Computed values

crystal, space group, system, theory, remark, result
"Ru(0001), with a quarter layer of O in hcp hollows (2×2)", -, "surface O atom (bonded to 2 Ru, and to C of the adsorbate; 0.4 Å above the adsorbate-free surface's top heavy atom) beside intact adsorbed CpH, coverage 0.99 per nm²", r2SCAN+rVV10, a bond of the surface opens, minimum O–Ru bond length 2.08 Å; O-Ru bond length (max) 2.16 Å; length of the O-C bond to the adsorbed species 1.44 Å
AlTi2N, P6_3/mmc, gold-on-aluminum substitution (AuAl), r2SCAN, -, QTAIM atomic charge q(Au) -2.16 e; magnetic moment on the Au atom 0 Bohr magnetons; defect relaxation volume 2.3 Å^3; nearest Au–Ti separation 2.85 Å; nearest Au–Al separation 2.94 Å
Ru diffusion along the Σ5 (210)[001] symmetric tilt grain boundary in fcc Ir, -, -, r2SCAN, this method missed its lab check; not relaxed in its magnetic state, "activation energy difference relative to bulk diffusion, along the easiest direction -1.61 eV; ΔQ + E_seg for the direction of lowest activation energy, with ΔQ = Qgb − Q_bulk -1.63 eV"
sinoite (Si2N2O), -, "cobalt-on-silicon substitution (CoSi), spin-3 center in the +1 charge state, symmetry close to C1", HSE06, -, summed spin population Σρ(Co) 3.10 electrons; summed spin population Σρ(N) 2.33 electrons; summed spin population Σρ(O) 0.49 electrons; summed spin population Σρ(Si) 0.08 electrons
alpha-Al2O3, -, "zirconium–chlorine defect pair (ZrAl–ClO), charge 0, spin 1, about C1 symmetry, nucleus: Cl with 3 Al at 2.11 to 2.26 Å and 1 Zr at 2.35 Å, part of the defect, 2.35 Å from the atom with the most spin", r2SCAN on HSE06 geometries, the ground state is unsure, ³⁵Cl nuclear quadrupole coupling constant e²qQ/h 16.3 MHz; spin density integrated over the atom's Voronoi cell 0.136 electrons
pristine RuAl(110), -, "ordered monolayer of the sulfonic acid C4H10O3S (R-SO3H → RSO3* + ½ H2, R = butyl), 3.19 molecules/nm², 2 per cell", r2SCAN+rVV10 on rev-vdW-DF2 geometries, not checked against measurements; r2SCAN+rVV10's magnetism here may be an artefact, reaction energy per molecule relative to the uncoated surface and gas-phase molecules (negative = favorable) -2.06 eV; work function of the bare surface 4.81 eV
bare Ag(111), -, "band of the symmetric C-H stretch of CH3 bonded to Si (3 modes per cell) at the reacting site after the step SiMe3(NMe2) → SiMe3* + NMe2*, 1.2 nm² cell", r2SCAN+rVV10, such values missed their lab check in r2SCAN+rVV10; the product may have lower forms, "intensity-weighted band center in the harmonic approximation 2976 cm-1; anharmonic frequency (Morse estimate) 2844 cm-1; harmonic freq. (deuterated, H → D) 2137 cm-1"
a-In–Ga–Zn–O with cation ratio In:Ga:Zn = 2:1:1, -, "O atom (bonded to 2 In and 1 Zn; 3.85 Å from the defect) at an O vacancy with one H 2.3 Å away (charge -1; as H on metal; the missing O was bonded to 1 In and 2 Ga; the metals nearest to the vacant site are Ga at 1.7 Å, In at 1.7 Å, Ga at 2.2 Å, Zn at 3.2 Å and In at 3.2 Å)", r2SCAN, "such values missed their lab check; a learned potential made the glass; it may ionize in a larger cell; metals trap two of the electrons, and in HSE06 such forms are almost never as stable as charge +1", ¹⁷O C_Q 4.61 MHz; quadrupole asymmetry parameter η 0.36